Mg1 O9 Zr4 (C2/m) / r²SCAN / STH level depth 1.97 eV / self-trapped hole (STH) binding energy 0.83 eV / O-centered hole polaron level depth 1.97 eV
indium(I) chloride (InCl) (Cmcm), H_{i} / r²SCAN+rVV10, against HSE06's band edges / donor depth below Ec 0.89 eV / defect acceptor level above the valence band edge 0.55 eV / deepest defect level measured from the nearest band edge 0.55 eV / formation energy of H_i⁺ at the VBM 0.99 eV
Ca1 Ge1 Mg1 O7 Si1 Sr1 (P21) / r²SCAN+rVV10 / magnetization M 0.0 Bohr magnetons per atom
rhodium (Rh) (P63/mmc) / r²SCAN / ΔHf 0.0 eV per atom
Co1 P1 Re1 (Pnma), (101) face / r²SCAN / surface energy σ 2.0 J m-2
CaTh2N3F (Cmcm) / HSE / computed Eg^dir 2.67 eV / computed E_gap with SO coupling 1.75 eV
Ir1 Os1 S2 Sb1 Te1 (Pca21), (100) face / r²SCAN+rVV10 / surface energy σ 1.5 J m-2
Ca3 Cd1 O4 (P4/mmm) / r²SCAN+rVV10 / magnetization M 0.0 Bohr magnetons per atom
Ba2Ru2Cu4P5 (I4mm) / r²SCAN / average volume per atom 18 Å³/atom
Sm6Ge3Se14 (P3) / r²SCAN+rVV10 / average volume per atom 25 Å³/atom
Ca2 Dy1 O6 Ta1 (P21/c) / r²SCAN / density 6.60 g cm⁻³ / energy relative to the most stable decomposition products 4 meV atom⁻¹
Al1 Fe2 V1 (P-3m1), neutral Va_{Fe} / r²SCAN (remark: unsure) / total magnetic moment change ΔM upon vacancy formation 0.00 μ_B
Au3 Cu1 Ti4 (Pmm2) / r²SCAN / ΔHf -0.4 eV per atom
nickel (Ni) (Fm-3m), (111) face / BEEF-vdW, on RPBE's structures / E_ads(H) from BEEF-vdW -0.31 eV / E_ads(S) from BEEF-vdW -1.82 eV / hydrogen adsorption energy minus sulfur adsorption energy with the BEEF-vdW functional 1.51 eV
La7 Pd3 (P63mc) / BEEF-vdW / magnetization M 0.0 Bohr magnetons per atom
GeTe (R-3m), dilute As solute / r²SCAN / solution energy of As 0.07 eV / enthalpy of dissolution per As atom at saturation 0.19 eV / misfit volume of As -18.7 Å³ / ΔH_sol(saturation) − ΔH_sol(elemental reference) 0.12 eV